Q: What does r2SCAN+rVV10 give for PhSH adsorbed on Mo(110), with half a layer of O in threefold hollows (2×1) (coverage 0.89 per nm², intact)?
A: The minimum S-Mo distance between adsorbate S and surface Mo is 2.63 angstrom, the largest adsorption-induced change in S-C bond length is 0.020 angstrom and the largest adsorption-induced change in S-H bond length is 0.010 angstrom.